According to PET-OMAD-S (machine-learned potential), ordered W0.5Mo0.5Pd2 in No. 123 has a volume of 14.8 Å³/atom. At the HSE06 hybrid DFT level, SrAl2PtPb in No. 107 shows a volume of 22.8 Å³/atom. At the r2SCAN+SOC level, La6Zn4AlSi in No. 139 shows a volume of 26.5 Å³/atom. At the PET-OMat-S (machine-learned potential) level, Ti2RuSi2 in No. 71 ((001) plane strained biaxially by +1.6%) shows a volume of 15.2 Å³/atom. At the HSE06 hybrid DFT level, Cs2KOI in No. 123 shows a volume of 37.9 Å³/atom. According to DFT (PBEsol), LuHOSe in No. 11 has a volume of 15.4 Å³/atom. According to r2SCAN+D3(BJ), YVS4 in No. 2 (under an applied pressure of 1 GPa) has a volume of 23.3 Å³/atom. At the rVV10 level, ordered PtSe1.5S0.5 in No. 10 shows a volume of 21.9 Å³/atom. At the HSE06 hybrid DFT level, WAlSe4 in No. 65 shows a volume of 22.4 Å³/atom. At the DFT (PBEsol) level, MgCd2WN4 in No. 121 shows a volume of 14.4 Å³/atom. At the DFT-LDA level, Li2CdGeSe2Te2 in No. 42 shows a volume of 25.9 Å³/atom. According to LAK, ZrIn2Al in No. 119 has a volume of 21.7 Å³/atom. According to r2SCAN+rVV10, Zn2La2CuAgP4 in No. 8 has a volume of 19.9 Å³/atom. At the OFR2 level, Nb2Pd in No. 69 ((100) plane strained biaxially by -1%) shows a volume of 16.4 Å³/atom. At the r2SCAN meta-GGA level, Ga2AlAsS3 in No. 8 shows a volume of 22.5 Å³/atom. At the DFT (PBEsol) level, Cs3Au2Br in Immm shows a volume of 45.8 Å³/atom. According to rSCAN, Ba2AlNbO6 in No. 225 has a volume of 12.7 Å³/atom. According to mBEEF, zinc-blende GaSb in F-43m (-1% biaxial strain in the (001) plane) has a volume of 28.9 Å³/atom. At the SOGGA11 level, Cd6MgTe7 in R3m shows a volume of 38.2 Å³/atom. At the DFT (PBEsol) level, AgErTe2 in No. 166 shows a volume of 27.4 Å³/atom. According to r2SCAN meta-GGA, K2AuCoO4 in No. 6 has a volume of 18.3 Å³/atom. According to DFT (PBEsol), Ga6P5As in No. 115 has a volume of 20.5 Å³/atom. At the r2SCAN meta-GGA level, ZrZnAl2 in No. 123 shows a volume of 16.7 Å³/atom. According to PET-OMAD-S (machine-learned potential), YScIn2N4 in P4mm (-3% uniaxial strain along [001]) has a volume of 12.6 Å³/atom.